First-principles data

[transition-state theory on rev-vdW-DF2//r2SCAN+rVV10 (no better than guessing on published processes)] bare ruthenium(0001) versus amorphous SiO2, OH coverage 4.1 nm⁻², initial uptake of (2,4-dimethylpentadienyl)(ethylcyclopentadienyl)ruthenium after the inhibitor 3-hexyne (100 Pa; a full layer wherever it stays), at 10 Pa precursor (remark: this method missed its lab check on sticking probabilities; first steps on ideal surfaces, not a film's selectivity; one patch of a glass that a learned potential made; the limits are for a further step that takes 1 s or no time; the slab has a lower form; this approach missed its lab check on selectivity; uptake on Ru(0001) is rough; uptake on SiO2 is rough): lower bound on log10 of the ratio of uptake rates, Ru(0001) to SiO2, at 150 °C = -24.6, upper limit of log10 of the uptake rate on Ru(0001) over that on SiO2 at 150 °C = -15.2